Task: estimate the perturbation theory (r2SCAN) result for Si3As4 (space group P-43m).
Answer: electronic permittivity, as AMSET was given it 13.5

Task: estimate the perturbation theory (r2SCAN) result for tetragonal Be₂SnSiSb₄ (space group I4̄, No. 82).
Answer: electronic permittivity, as AMSET was given it 13.2

Task: estimate the perturbation theory (r2SCAN) result for orthorhombic zirconium tin selenide ZrSnSe₄ (space group Imm2, No. 44) (temperature: 600, bands: hse06, carriers: holes, doping: 19).
Answer: electronic permittivity, as AMSET was given it 9.7

Q: What does perturbation theory (r2SCAN) give for orthorhombic Bi₂O₂S (bismuth oxysulfide) (space group Pnnm, No. 58)?
A: The electronic permittivity, as AMSET was given it is 9.5.

Task: estimate the perturbation theory (r2SCAN) result for tetragonal Cu₂InBS₄ (space group I4̄, No. 82).
Answer: electronic permittivity, as AMSET was given it 7.7

Task: estimate the perturbation theory (r2SCAN) result for Cd2SnGeP4 (space group I-4).
Answer: electronic permittivity, as AMSET was given it 10.7

Task: estimate the perturbation theory (r2SCAN) result for monoclinic barium tin sulfide BaSn₂S₃ (space group P2₁/m, No. 11).
Answer: electronic permittivity, as AMSET was given it 8.0

Task: estimate the perturbation theory (r2SCAN) result for orthorhombic bismuth copper telluride BiCuTe₂ (space group Pnma, No. 62).
Answer: electronic permittivity, as AMSET was given it 19.5

Task: estimate the perturbation theory (r2SCAN) result for pyrite-type MgSe2 (space group Pa-3) (temperature: 600, bands: hse06, carriers: holes, doping: 19).
Answer: electronic permittivity, as AMSET was given it 6.5

Task: estimate the perturbation theory (r2SCAN) result for monoclinic SiSe (silicon monoselenide) (space group P2₁/c, No. 14) (temperature: 600, bands: hse06, carriers: holes, doping: 19).
Answer: electronic permittivity, as AMSET was given it 6.6

Q: What does perturbation theory (r2SCAN) give for tetragonal GeSiS₄ (space group I4̄, No. 82)?
A: The electronic permittivity, as AMSET was given it is 5.3.

Q: What does perturbation theory (r2SCAN) give for hexagonal InSe (indium monoselenide) (space group P6₃mc, No. 186) (temperature: 600, bands: hse06, carriers: electrons, doping: 19)?
A: The electronic permittivity, as AMSET was given it is 7.1.

Q: What does perturbation theory (r2SCAN) give for monoclinic mercury cadmium selenide HgCd₂Se₃ (space group Cc, No. 9)?
A: The electronic permittivity, as AMSET was given it is 8.3.

Task: estimate the perturbation theory (r2SCAN) result for hexagonal La₃CuGeSe₇ (space group P6₃, No. 173).
Answer: electronic permittivity, as AMSET was given it 8.0

Task: estimate the perturbation theory (r2SCAN) result for CoPSe (space group Pbca).
Answer: electronic permittivity, as AMSET was given it 18.6

Q: What does perturbation theory (r2SCAN) give for AgMg2GaSe4 (space group I-42m)?
A: The electronic permittivity, as AMSET was given it is 5.5.